Calculated properties

According to r²SCAN+rVV10, Se-substitutional Au in freestanding ML InSe (remark: such values missed their lab check) has an E(0/−) - E_VBM of 1.96 eV, an E_CBM - E(0/−) of 0.11 eV and a vacuum-referenced (0/-1) charge transition level of -4.30 eV.